Computed values

Calculations on the decomposition of surface-bound SiH4 to surface-bound SiH3 and H on Mo(110) with 10.7 coadsorbed O atoms per nm² (slab cell with a surface area of 1.12 nm²) with rev-vdW-DF2 (remark: this method missed its lab check on clean surfaces' barriers; the layer has a lower arrangement that the search missed; any barrier to entering the layer is left out) yield an energy of the transition state relative to the gas-phase reactant of -0.22 eV.
With rev-vdW-DF2, we obtain for the reaction Ru(EtCp)(dmpd)* → Ru(CH3C(CH)CHC(CH2)CH3)(EtCp)* + H* on Ru(0001) precovered with 3.8 NH per nm² (1.59 nm² cell, dmpd: 2,4-dimethylpentadienyl) (remark: this method missed its lab check on clean surfaces' barriers; any barrier to entering the layer is left out) an energy of the transition state relative to the gas-phase reactant of -0.25 eV.